Crystal; Symmetry; Functional; Absorption of a small sphere in water (400 to 700 nm) [μm²/μm³]; Absorption of a small sphere in water (700 to 1350 nm) [μm²/μm³]
Sc3Mg2Pd3; Immm; DFT-r2SCAN; 33; 4.9